First-principles data

When Ca4P2Te (Fd-3m) is calculated with r²SCAN+rVV10, the mean net atomic charge of Ca from Bader analysis is 1.45 e, the mean net atomic charge of P from Bader analysis is -2.13 e and the mean net atomic charge of Te from Bader analysis is -1.53 e.

We ran DFT-r2SCAN on LaMnSe₃ (Pnma, no. 62) and found that its mean net atomic charge of La from Bader analysis is 1.84 e, its mean net atomic charge of Mn from Bader analysis is 1.18 e and its mean net atomic charge of Se from Bader analysis is -1.01 e.